DFT results

Formula	Symmetry	Case	Method	Remark	Result
CsMgH₃	R-3m	Mg-site Al (AlMg), site 3b, x/a = 0, y/b = 0, z/c = 0.5	DD-RSH-CAM	further charges may be stable	E(0/+) - E_VBM 4.58 eV; E_CBM - E(0/+) 0.43 eV; E(−/0) - E_VBM 4.99 eV; E_CBM - E(−/0) 0.02 eV
SrSn3Se4	Cmmm	(201) surface, ending in SrSn3Se4 over SrSn3Se4	r2SCAN+rVV10	-	shift of the outer Sr atoms toward the vacuum, relative to the slab midplane -0.05 Å
Sc₂SnO₂	I4/mmm	neutral vacant O site (VO), under oxygen-rich conditions	r²SCAN	-	unrelaxed formation energy E_f 6.23 eV; ΔM_tot 0.0 μB
wurtzite GaN	-	vacant N site neighboring Ga-site Zn (VN–ZnGa)	HSE	-	metastable E(+/2+) - E_VBM 0.97 eV; metastable E_CBM - E(+/2+) 2.23 eV; metastable E(0/+) - E_VBM 0.83 eV; metastable E_CBM - E(0/+) 2.37 eV